r2SCAN+rVV10 gives WSe2(0001) deposited on Au2O3(100) a work of separation per unit area of 0.47 J/m2, a minimum distance across the interface d_min of 2.97 angstrom and an interface dipole of -1.08 eV.

r2SCAN with HSE06 band edges gives Al2O3 with a crystalline NbC overlayer, interfacial oxygen 2 nm⁻² (remark: a learned potential made the glass; doubtful) a p-type barrier height of 3.029 eV.

r2SCAN with HSE06 band edges predicts that Er on BAs(001) (remark: this method failed a lab check: a barrier's change between two contacts on one III–V crystal; this method failed a lab check: a barrier's change between two nitrides or other such compounds on Si or Ge; 4f levels left out) has an n-type barrier height of 1.05 eV and a p-type barrier height of 0.71 eV.

r2SCAN gives HfO2 with a crystalline ScTiN2 overlayer, interfacial oxygen 2 nm⁻² (remark: a learned potential made the glass) a vacuum work function of the separated metal slab of 4.378 eV and an unrelaxed work of separation of 3.679 J/m2.